Computed values

* am-SiO2 with a surface OH concentration of 4.1 per nm², C atom (in C3H8ClOSi; bonded to 3 H and C) of the adsorbed product of the step O-Si(nPr)Cl2* + H2O → O-Si(nPr)Cl(OH)* + HCl (earlier: Si(nPr)Cl3 binds at O-H and loses Cl as HCl), areal coverage of 0.69 per square nanometer: r2SCAN on r2SCAN+rVV10 geometries (remark: one small patch, and a learned potential made the glass; the surface is metastable, as it has a lower form; the product may have lower forms) Bader atomic charge q(C) in the electronic ground state -0.01 e, final-state Bader charge of C, including the core-hole charge -1.07 e, adsorbate Bader electron gain in the core-hole state (overstates charge transfer) 0.04